- Cs3HSe2O8 phase III, P_{O} (site 2 of 3), 12.5% P doping: HSE (remark: doubtful: two programs disagree under PBEsol) largest spin moment on one atom 0.137 μB
- Cu2MnSiS4 (I-42m), (100) surface, 13.2 Å film: WC largest spin moment on one atom 3.996 μB
- VNbO4 (I4_1/a, no. 88), (0 0 1) slab, 12.6 Å slab: BEEF-vdW largest spin moment on one atom 1.817 μB
- Ba2CoB2O6 (C2/m, no. 12), (0 1 0) slab, 7.9 Å slab: GGA-PBEsol (remark: not the ground state) largest spin moment on one atom 2.502 μB